NaCl-type ScBi; DFT (PBEsol); lattice constant a 5.941 Å; density 8.045 g/cm³; mean distance to the nearest neighbour 2.970 Å; shortest distance from Bi to its first shell of neighbours 2.970 Å; longest distance from Bi to its first shell of neighbours 2.970 Å [measured: a = 5.954 Å (NaCl type, X-ray diffraction)]
Cd2SSe in I212121, +1% biaxial strain in the (001) plane; DFT (r2SCAN); lattice constant a 6.071 Å; lattice constant b 6.071 Å; lattice constant c 23.66 Å; density 5.117 g/cm³; mean distance to the nearest neighbour 2.580 Å; shortest distance from S to its first shell of neighbours 2.555 Å
MgCdZn2S4 in Amm2, +3.6% biaxial strain in the (010) plane; DFT (r2SCAN); lattice constant a 4.066 Å; lattice constant b 7.640 Å; lattice constant c 11.67 Å; density 3.626 g/cm³; mean distance to the nearest neighbour 2.411 Å; shortest distance from Cd to its first shell of neighbours 2.547 Å
Ga2InAsSb2 in I-4m2; DFT (PBEsol); lattice constant a 5.506 Å; lattice constant c 9.052 Å; density 6.930 g/cm³; mean distance to the nearest neighbour 2.852 Å; shortest distance from Sb to its first shell of neighbours 2.851 Å; longest distance from Sb to its first shell of neighbours 3.044 Å